Simulation summary

monoclinic LaCuSnS3 (P21/m) by DFT-r2SCAN → nearest neighbours (Cu–S) 2.26 Å, nearest neighbours (Sn–S) 2.64 Å, nearest neighbours (La–S) 2.89 Å
monoclinic Sc3Ti2NbN6 (C2/m) by DFT-r2SCAN → wavelength (dip in reflectance) 420 nm, reflectance (dip in reflectance) 17 %
orthorhombic Sr2GeO4 (Pna21) by DFT-r2SCAN → hole mass (along b) 2.9 m_e
orthorhombic LaInGa (Imma) by DFT-r2SCAN → resistivity times mean free path along worst axis 29.4 ×10⁻¹⁶ Ω m²
C15H12F2N4O (P-1) by r2SCAN+rVV10 → volume 9.6 Å³ per atom
tetragonal Nb4CoSi (P4/mcc) by DFT-r2SCAN → mean Bader basin volume (Nb) 16.0 Å³, mean Bader basin volume (Co) 14.4 Å³, mean Bader basin volume (Si) 17.0 Å³
orthorhombic Ir2InB (Imm2) by DFT-r2SCAN → resistivity times mean free path along worst axis 22.2 ×10⁻¹⁶ Ω m²
Rb3Ag2O4 (Cmcm) by DFT-r2SCAN → electrons per atom (filled shells, Rb 4p) 5.9, band centre from the valence band top (filled shells, Rb 4p) -10.94 eV, electrons per atom (filled shells, Ag 4d) 9.3, band centre from the valence band top (filled shells, Ag 4d) -4.56 eV, electrons per atom (filled shells, O 2p) 5.1, band centre from the valence band top (filled shells, O 2p) -2.57 eV